Compound; Space group; System; Method; Result
ordered W0.8Mo0.2 (010) surface; Fmmm, orthorhombic; film 6.7 angstroms in thickness; PBEsol; computed bandgap 0.00 eV
α-NaVO3 (001) surface; -; film 11.2 angstroms in thickness; CHGNet 0.3.0 (machine-learned potential); γ_surf 0.35 J m-2